{"formula": "monoclinic NpCu₂O₄", "sg": "C2/m, no. 12", "xc": "r2SCAN meta-GGA", "E_f [eV per atom]": -1.89}
{"formula": "orthorhombic Pd₆MoNb", "sg": "Pmm2, no. 25", "xc": "r2SCAN meta-GGA", "elastic stiffness constant C44 [GPa]": 80.6, "elastic stiffness constant C55 [GPa]": 66.8, "elastic stiffness constant C66 [GPa]": 43.6}
{"formula": "RaSrMnAmO6", "sg": "F-43m", "xc": "r2SCAN+U", "V_zz(Ra) [×10²¹ V/m²]": 1.03, "EFG asymmetry parameter η at the Ra site": 0.00, "V_zz(Sr) [×10²¹ V/m²]": 0.25, "EFG asymmetry parameter η at the Sr site": 0.00, "magnitude of the Sr quadrupole coupling constant [MHz]": 1.86, "highest Sr NQR frequency [MHz]": 0.310}
{"formula": "tetragonal SnIn₈", "sg": "I4/mmm, no. 139", "xc": "r2SCAN meta-GGA", "nearest-neighbour In–In distance [Å]": 3.17, "closest In–Sn contact distance [Å]": 3.17}